Simulation summary

Formula & Space group & Case & Theory & Remark & Result \\
\hline
N8 Te1 W1 Zn6 & Pm, No. 6 & carbon-on-nitrogen substitution (CN) (site 3 of 6), 12.5% C & r2SCAN & - & lattice constant a 5.401 Å; cell parameter along the b axis 6.472 Å; c 5.735 Å; mean dopant–neighbour distance over the 4 closest atoms 2.027 Å; per-atom volume change ΔV/V$_0$ 0.928 % \\
As1 Br1 Zr1 & P3m1, No. 156 & nanosheet, 3 layers & PBEsol & doubtful & ionisation energy 6.04 eV \\